compound & space group & method & CIELAB lightness L* & CIE a* & b* coordinate in CIELAB colour space & C*_ab \\
\hline
Au6In intermetallic & R-3, No. 148 & r²SCAN & 86 & 5 & 15 & 16 \\
ScNi12B6 & R-3m & r²SCAN & 77 & 2 & 4 & 5 \\